compound  symmetry  theory  result
V$_{3}$CrAl$_{2}$C$_{2}$  P3m1  PET-OMat-S (machine-learned potential)  volume 11.8 Å³/atom
Mg$_{2}$CoAs$_{2}$O$_{8}$  P$\bar{1}$  MN12-SX  largest spin moment on one atom 2.758 μB